First-principles data

* hexagonal NbCrAlC [P6̄m2, no. 187], +2.4% biaxial strain in the (11-20) plane, other dimensions held: r2SCAN DOS near E_F (about ±0.2 eV) 0.673 states/eV per atom, strain energy 19.47 meV atom⁻¹, mean in-plane normal stress in the tension-positive convention 9.626 GPa
* orthorhombic ScGe₂NbO₆ [Amm2, no. 38], -2% biaxial strain in the (001) plane: HSE06 theoretical direct band gap 4.080 eV